DFT results

orthorhombic V2O5 (Pmmn, #59), Au_{V} center, substituted fraction x = 1/8 by DFT-PBEsol → theoretical widest gap near the Fermi level 1.215 eV, theoretical gap between filled and empty levels 0.135 eV [experiment: undoped V2O5 (Pmmn): band gap = 2.3 eV]
orthorhombic OsCl4 (Cmmm, #65) by r²SCANh → theoretical widest gap near the Fermi level 1.868 eV, theoretical gap between filled and empty levels 1.868 eV, largest spin moment on one atom 1.247 μB
CsH2AsO4 (Fdd2), S substituting for O (site 1 of 2), 1 in 16 by DFT-r2SCAN → theoretical widest gap near the Fermi level 4.175 eV, theoretical gap between filled and empty levels 4.175 eV
tetragonal BaSr2AlO4F (I4/mcm, #140), Ca_{Sr} center, substituted fraction x = 1/8 by DFT-HSE06 → theoretical widest gap near the Fermi level 6.134 eV, theoretical gap between filled and empty levels 6.134 eV
InGa6P7 (P1), neutral In interstitial, 28-atom cell by DFT-HSE06 → theoretical widest gap near the Fermi level 0.634 eV, theoretical gap between filled and empty levels 0.000 eV
Zn4S3Te (P-4m2), neutral Te vacancy, 32-atom cell by DFT-r2SCAN → theoretical widest gap near the Fermi level 1.485 eV, theoretical gap between filled and empty levels 1.485 eV
tetragonal SrMoO4, In_{Sr} center, substituted fraction x = 1/4 by DFT-HSE06 → theoretical widest gap near the Fermi level 2.900 eV, theoretical gap between filled and empty levels 0.747 eV, net spin moment of the cell 1 μB, largest spin moment on one atom 0.472 μB
monoclinic Cd2HgTe3 (Cc, #9), Pb_{Hg} center, substituted fraction x = 1/6 by DD-RSH-CAM → theoretical widest gap near the Fermi level 1.028 eV, theoretical gap between filled and empty levels 1.028 eV
Mg3Ga2O6 (R3m) by r²SCAN+D4 → theoretical widest gap near the Fermi level 3.308 eV, theoretical gap between filled and empty levels 3.308 eV
trigonal B6PAs3Sb2 (P3m1, #156), Bi_{As} center (site 1 of 3), substituted fraction x = 1/12 by RS-DDH → theoretical widest gap near the Fermi level 1.068 eV, theoretical gap between filled and empty levels 1.068 eV
tetragonal BaWO4, Ti_{Ba} center, substituted fraction x = 1/4 by DSH (remark: doubtful) → theoretical widest gap near the Fermi level 3.180 eV
full-Heusler Ba2AuSb, neutral Au_{Sb} center, 32-atom simulation cell by CAM-B3LYP (remark: doubtful) → theoretical widest gap near the Fermi level 1.563 eV, theoretical gap between filled and empty levels 1.563 eV, net spin moment of the cell 2 μB
cubic Ba4PbSn3O12 (Im-3m, #229) by DFT-HSE06 (remark: doubtful) → theoretical widest gap near the Fermi level 1.583 eV
monoclinic ordered Sn0.125Si0.875C (C2, #5) by DFT-PBEsol → theoretical widest gap near the Fermi level 1.393 eV, theoretical gap between filled and empty levels 1.393 eV
Sr2MnS2F2 (P-4m2) by DFT-PBEsol → theoretical widest gap near the Fermi level 1.564 eV, theoretical gap between filled and empty levels 1.564 eV
n = 2 Ruddlesden–Popper Sr3Ti2O7 by LDA+U → theoretical widest gap near the Fermi level 2.220 eV, theoretical gap between filled and empty levels 2.220 eV [experiment: band gap = 3.2 eV (layered perovskite)]
Ge3Se2Te (P3m1) by DFT-r2SCAN → theoretical widest gap near the Fermi level 0.531 eV, theoretical gap between filled and empty levels 0.531 eV
monoclinic Zn6STe5 (Pm, #6), Cu_{Zn} center (site 5 of 6), substituted fraction x = 1/12 by DFT-HSE06 → theoretical widest gap near the Fermi level 1.471 eV, theoretical gap between filled and empty levels 0.000 eV
TlIO3 (R3m), neutral I vacancy, 45-atom cell by PBE0 (remark: doubtful) → theoretical widest gap near the Fermi level 2.919 eV
HfZr3O8 (C222), Sc substituting for Zr (site 1 of 2), 1 in 12 by DFT-HSE06 → theoretical widest gap near the Fermi level 4.034 eV, theoretical gap between filled and empty levels 1.510 eV, net spin moment of the cell 1 μB, largest spin moment on one atom 0.451 μB
tetragonal ordered In0.75Ga0.25N (P-4m2, #115) by DFT-HSE06 → theoretical widest gap near the Fermi level 0.875 eV, theoretical gap between filled and empty levels 0.875 eV
trigonal Ba3NiGe2O8 (P-3m1, #164) by DFT-PBEsol → theoretical widest gap near the Fermi level 1.159 eV, theoretical gap between filled and empty levels 1.103 eV
trigonal CaMg2AsBi (P3m1, #156), Sn_{Bi} center, substituted fraction x = 1/9 by DFT-HSE06 → theoretical widest gap near the Fermi level 0.934 eV, theoretical gap between filled and empty levels 0.000 eV
monoclinic CuP2O4H4 (P21/c, #14), Si_{P} center, doped with 25% silicon by r²SCAN+D3(BJ) (remark: doubtful) → theoretical widest gap near the Fermi level 3.338 eV, theoretical gap between filled and empty levels 0.276 eV
Mg3Cd3S5Te (Cm) by DFT-HSE06 → theoretical widest gap near the Fermi level 2.108 eV, theoretical gap between filled and empty levels 2.108 eV
ZrSe2 (C2/m), Cl substituting for Se, 1 in 24 by r²SCAN+D3(BJ) → theoretical widest gap near the Fermi level 0.641 eV, theoretical gap between filled and empty levels 0.000 eV [experiment: undoped ZrSe2 (P-3m1): band gap = 1.2 eV]
SrTe2 (I4/mcm), neutral Sr vacancy, 48-atom cell by r²SCAN+D4 → theoretical widest gap near the Fermi level 0.560 eV, theoretical gap between filled and empty levels 0.000 eV
MgCd7Se4Te4 (Cm), close pair by DFT-HSE06 → theoretical widest gap near the Fermi level 1.192 eV, theoretical gap between filled and empty levels 1.192 eV
trigonal ordered Ga0.5Al0.5Te0.5S0.5 (P3m1, #156) by DD-r²SCANH → theoretical widest gap near the Fermi level 2.053 eV, theoretical gap between filled and empty levels 2.053 eV
Na2BiInSe4 (P2/m), Pb substituting for Na (site 2 of 2), 8.33% Pb by DFT-HSE06 → theoretical widest gap near the Fermi level 0.989 eV, theoretical gap between filled and empty levels 0.000 eV
monoclinic BeP2 (C2/c, #15) by DD-RSH-CAM → theoretical widest gap near the Fermi level 1.571 eV, theoretical gap between filled and empty levels 1.571 eV
cubic Hg3Se2Cl2 (I213, #199), P_{Se} center, substituted fraction x = 1/8 by DFT-HSE06 (remark: doubtful) → theoretical widest gap near the Fermi level 1.430 eV [experiment: undoped Hg3Se2Cl2 (I213): band gap = 3.2 eV]